First-principles data

Ag2Zn2AlGaS6 (P1)
functional: optB88-vdW
remark: doubtful: it includes the strain energy of another functional's geometry
formation energy: -0.8 eV per atom

Sr3MnN3 (P6_3/m)
functional: DFT (LDA)
calculated energy gap: 0.0 eV

CaPbF6 (R-3)
functional: DFT (PBEsol)
remark: without LO-TO splitting
highest optical phonon frequency at Γ: 512 cm^-1

Sr2AsCl (R-3m)
functional: DFT (LDA)
lowest optical phonon frequency at Γ (imaginary shown as negative): 110.3 cm^-1

AtIBr2 (Cmc2_1)
functional: rVV10
lowest optical phonon frequency at Γ (imaginary shown as negative): 21.72 cm^-1

CsAu2P (I4_1/amd)
functional: ωB97X
calculated energy gap: 5.1 eV

ZrTiZnGa (I-4m2), under biaxial strain of -3.6% in the (001) plane, other dimensions fixed
functional: DFT (r2SCAN)
mean NN distance: 2.795 Å
shortest center-to-vertex distance in the Ga coordination polyhedron: 2.795 Å
maximum first-shell bond length around gallium: 2.848 Å

Ta3Ni4 (I4/mmm)
functional: DFT (PBEsol)
formation energy: -0.3 eV per atom

YHfSb (P4/nmm)
functional: DFT (PBEsol)
remark: without LO-TO splitting
highest optical phonon frequency at Γ: 183 cm^-1

NaLiHfF6 (P312)
functional: WC
remark: doubtful
harmonic mean of the directional hole effective masses: 2.473 m_e

WGeO4 (Pnna), -1% (001) biaxial strain
functional: DFT (PBEsol)
atomic volume: 13 A^3/atom

HgZnSeTe (C2), P1 order with 50% unlike pairs
functional: hybrid DFT (HSE06)
atomic volume: 29 A^3/atom